Calculated properties

Y,W co-doped antipolar orthorhombic Pbca Hf0.5Zr0.5O2 with 12.5% Y and 6.25% W on the cation sites, zero pressure, one Hf13Zr13Y4W2O64 SQS | DFT-LDA (remark: not checked against measurements) | shortest edge of the pseudocubic cell: 4.996 Å | middle edge of the pseudocubic cell: 5.043 Å | longest edge of the pseudocubic cell: 5.209 Å
Zn7MgSe8 [F-43m], Ta_Zn, ordered alloy, 4b site with 4 Se nearest neighbors at an average distance of 2.47 Å, under the growth conditions most favorable for the defect, Δμ_Ta = -0.07 eV and Δμ_Zn = -0.24 eV relative to the elemental phases | r²SCAN with HSE06 band edges (remark: an unsure finite-size correction; not checked against measurements) | formation energy with Fermi level at valence band top (charge +3): -0.78 eV
HCO adsorbed on Ru(0001) precovered with 3.1 Me-amd per nm², 1.59 nm² cell, Me-amd: N,N'-dimethylacetamidinate | rev-vdW-DF2 (remark: this method missed its lab check on clean surfaces; an adsorbed state may be short-lived; the clean surface's cell may differ in width) | change in adsorption energy from the clean surface (positive if weaker): 0.23 eV
O3≡Si• dangling bond near the SiO2/Si(110) interface, 4.3 Å into the amorphous SiO2 from interface 2, total charge 0, reaction: Si-H + H2O → Si-OH + H2 | DFT (r2SCAN) (remark: one path at one site in one model; may include a change elsewhere in the stack; the reactants have a lower arrangement; only H's modes are counted; not checked against measurements) | zero-point correction to the forward barrier (with hydrogen): -0.169 eV | zero-point correction to the forward barrier (with deuterium): -0.120 eV | zero-point correction to the reverse barrier (with hydrogen): 0.035 eV | zero-point correction to the reverse barrier (with deuterium): 0.025 eV | zero-point correction to the reaction energy (with hydrogen): -0.204 eV | zero-point correction to the reaction energy (with deuterium): -0.144 eV
ZrSiO4 [I41/amd], La on Zr's site next to N on O's site, charge 0, spin 1, about Cs symmetry, nucleus: N with 1 Si at 1.79 Å, 1 Zr at 2.29 Å and 1 La at 2.67 Å, part of the defect and with the most spin | hybrid DFT (HSE06) (remark: the ground state is unsure) | isotropic ¹⁴N hyperfine coupling a: 21.0 MHz | axial ¹⁴N hyperfine coupling b (A∥ = a + 2b): -20.9 MHz | quadrupole coupling eQVzz/h of ¹⁴N: -5.26 MHz | field-gradient asymmetry η: 0.03 | net spin on the atom (in its Voronoi cell): 1.695 electrons | net s spin on the atom (in its PAW sphere): 0.037 electrons
amorphous InGaZnO4 generated with a cooling rate of 3 K/ps, hydroxyl's H at interstitial H (charge +1) | LAK on r²SCAN geometries (remark: such values missed their lab check, which had only other elements; a learned potential made the glass; some sites include a lasting rearrangement of the glass) | size of the quadrupole coupling C_Q of ²H (mean over the 4 sites where its O is bonded to 1 In and 1 Ga): 0.217 MHz
Hf(CH3O)(MeCp)(CH3) adsorbed on Si-terminated HfSi(210) (axes b < c < a) | rev-vdW-DF2 (remark: this method missed its lab check) | formation energy (against Hf(s), CH4(g), H2O(g) and H2(g)): 3.36 eV
N2O(ads) → NO(ads) + N(ads) on acetylacetonate-covered Mo(110) (2.3 ligands/nm²), 1.75 nm² cell, acac: acetylacetonate | RPBE//rev-vdW-DF2 (remark: the layer has a lower arrangement that the search missed; the barrier may be too high, as the path starts above the reactants' lowest state; the layer rearranges into a higher form than its reference, and a lower one may exist) | reverse activation barrier from the separately adsorbed products: 2.46 eV | energy of the transition state relative to the gas-phase reactant: -0.85 eV
aqueous cleavage of the Si-O bond of Si(OH)3-OGe(OH)3 (a cluster model of SiGe's oxide) by HF with HCl, 3 additional explicit water molecules, 1 M preassociated etchant, associative pathway | ωB97M-V/C-PCM//B3LYP-D4 (remark: this method missed its lab check) | Gibbs energy of the product complex relative to the separated reactants (25 °C): -2.2 kJ/mol
HfB2 [P6/mmm], H at a vacancy trap on the B sublattice, hydrogen uptake from gaseous H2 at a site bordered by 1 B, counting the cost of creating the vacancy by moving one B to its elemental phase | RPBE on rescaled r²SCAN geometries (remark: not checked against measurements) | solution energy (without zero-point energy): 2.64 eV | solution energy (with zero-point energy from r2SCAN): 2.69 eV
Ga on As's site near the interface of Al2O3 on cation-terminated In0.5Ga0.5As(001), 0.7 Å into the In0.5Ga0.5As from interface 2, the lower cation-terminated (001) face of In0.5Ga0.5As against Al2O3, at a site bonded to 2 Ga + 2 In | hybrid DFT (HSE06) (remark: one site in one model; includes a wider rearrangement of the stack; the defect moves or rebonds away from this site; not converged with the cell's size; its depth differs with its charge; this method missed its lab check) | effective correlation energy U (charge 0): 0.67 eV
third transition state in the aqueous cleavage of the Ga-O bond of Ga(OH)2(H2O)-OZn(OH)(H2O)2 (a cluster model of an oxide of In, Ga, Zn or Sn, such as IGZO or ITO) by oxalic acid, 3 further explicit waters, etchant at 1 mol/L, a path on which the metal first binds the new group; at this point: Ga-O breaks and H transfer | ωB97M-V/SMD//B3LYP-D4 | Ga-O Wiberg bond order (bond to the leaving group): 0.17 | intrinsic atomic orbital charge on the central Ga: 1.29 e | intrinsic atomic orbital charge on the leaving O: -0.99 e
gaseous SeF6, name: selenium hexafluoride | binary-encounter-Bethe (BEB) theory on G0W0 levels//ωB97X-D3(BJ) (remark: not checked against measurements) | electron-impact ionization rate coefficient (Maxwellian electrons, kT = 2 eV): 1.1e-17 m³/s | electron-impact ionization rate coefficient (Maxwellian electrons, kT = 3 eV): 2.5e-16 m³/s | electron-impact ionization rate coefficient (Maxwellian electrons, kT = 5 eV): 3.6e-15 m³/s | electron-impact ionization rate coefficient (Maxwellian electrons, kT = 10 eV): 3.4e-14 m³/s
In-Ga-Zn oxide (amorphous, 2:3:1 metal atomic ratio), In atom (bonded to 5 O; 3.94 Å from the defect) at interstitial H (charge +1; as a hydroxyl; nearest metals Ga at 2.6 Å, Ga at 2.6 Å, In at 2.7 Å, Zn at 2.8 Å and Ga at 2.8 Å) | LAK on r²SCAN geometries (remark: such values missed their lab check, which had only other elements; a learned potential made the glass; includes a lasting rearrangement of the glass) | quadrupole coupling C_Q of ¹¹⁵In: -310 MHz
W [Im-3m], (901) facet, vicinal to (100), no surface reconstruction | DFT (PBEsol) (remark: not checked against measurements) | work function: 4.18 eV [measured: W (Im-3m): work function 4.52 eV (bare metal)]
hydroxylated monoclinic HfO2(-111) with terminal and bridging OH densities of 2.3 and 2.3 nm⁻² respectively, loss peak (mostly the O-H stretch of hydrogen-bonded OH bonded to two Hf) in the infrared difference spectrum (after less before, reacting groups only, field normal to the surface, 20 cm-1 line width) of the step O-H* + InMe3 → O-InMe2* + CH4, in-plane cell area of 1.3 nm² | r²SCAN+rVV10 (remark: not checked against measurements; noisy force constants; the product may have lower forms) | infrared intensity lost (per cell, as that of one line of the same height): 37 km/mol
clean Si0.5Ge0.5(100)-p(2×2) with buckled dimers, surface Ge atom (bonded to 2 Si and Ge, and to Al of the adsorbate; 0.4 Å below the adsorbate-free surface's top heavy atom) beside reacted AlMe2Cl (split into CH3AlCl (on Ge and Si) and CH3 (on Si)), at a coverage of 0.82/nm² | HSE06 ΔSCF on r²SCAN+rVV10 geometries (remark: its lab check passed, but had no case like this; one random arrangement of the alloy; a 3p hole stands in for the 3d one; other products may be lower) | core-level Ge 3d5/2 binding energy (from the vacuum level of the adsorbate-free surface, calibrated to one measured line): 34.07 eV | core-level Ge 3d5/2 binding-energy shift (relative to the substrate's own line): 0.13 eV
vitreous WO3, one H2 molecule, at the bottleneck of one simulation cell, centered 3.05 Å from the nearest atom of the unperturbed glass, shortest guest–host contact H···O 3.07 Å | rev-vdW-DF2 on r²SCAN+rVV10 geometries (remark: not checked against measurements; a learned potential made the glass; its cells are open ones, with large voids; a lower path may be missing; a structure isn't fully relaxed; the top is approximate, as no saddle converged) | barrier to diffusion (highest point of the easiest path through the glass, relative to the lowest site): 0.04 eV
AlN, Ca_Al–Ge_Al, charge +1, spin 1/2, about C1 symmetry, nucleus: Al with 4 N at 1.86 to 1.90 Å, 1.9 Å from the atom with the most spin, the higher in isotropic coupling's size of 2 such | r²SCAN on HSE06 geometries | quadrupole coupling eQVzz/h of ²⁷Al: 5.71 MHz | net spin on the atom (in its Voronoi cell): -0.006 electrons
MoS2, PKA on the Mo sublattice, 2H, atom with 6 S neighbours, 150-atom supercell, 0 K, lattice constants from r2SCAN+rVV10, PKA direction ≈3° from [10-10], 65° from the direction to a bonded neighbour, path passing 1.4 Å from the Mo atom 2.8 Å along it, one MD run with a 51.4 eV PKA | RPBE on r²SCAN geometries (remark: not checked against measurements) | potential energy over the perfect crystal's (at the trajectory's highest frame): 39.25 eV
Al3Ni2 [P-3m1], vacancy-assisted rhenium migration, occupying the Al lattice site, associated with a missing Al atom | DFT (r2SCAN) | Bader charge of Re (at the transition state): -0.61 e | magnetic moment of Re (at the transition state): 0.55 μB | relaxation volume (at the transition state): -4.4 Å³ | shortest Re-Ni distance (at the transition state): 2.34 Å | shortest Re-Al distance (at the transition state): 2.59 Å
exchange reaction In(C2H5)2F(g) + Zn(C2H5)2(g) → In(C2H5)3(g) + Zn(C2H5)F(g) | ωB97M-V//ωB97X-D3(BJ) | Eckart tunneling factor at the highest transition state (100 °C): 1 | Eckart tunneling factor at the highest transition state (200 °C): 1 | Eckart tunneling factor at the highest transition state (300 °C): 1 | Eckart tunneling factor at the highest transition state (400 °C): 1
δ-ZnCl2(100), reaction ZnI* + Cl* + HI(g) → ZnI2* + HCl(g) at a top Zn atom (originally bonded to 4 Cl), 1.82 nm² cell | ωB97M-V//r²SCAN+rVV10 (remark: not checked against measurements) | reaction energy of the ligand's uptake: -0.19 eV
amorphous SiO2 surface model (OH coverage = 4.1 nm⁻²), band of the wag of CH2 bonded to C and N (mixed with the umbrella of CH3 bonded to C; 2 modes per cell) at the reacting site after the step O-H* + SiMe3(NEt2) → O-SiMe2(NEt2)* + CH4, in-plane cell area of 1.5 nm² | DFT (PBEsol) (remark: such values missed their lab check in r2SCAN+rVV10; one small patch, and a learned potential made the glass; the product may have lower forms) | harmonic wavenumber (intensity-weighted mean): 1338 cm-1